First-principles data

BS [#12], (20-1)-oriented surface
functional: r2SCAN+rVV10
surface formation energy: 0.14 J m-2

BaHgGeSe4 [#40]
functional: r2SCAN's bands fitted to HSE06's (with spin-orbit coupling)
HSE06 band gap of the underlying bands, including spin–orbit coupling: 2.09 eV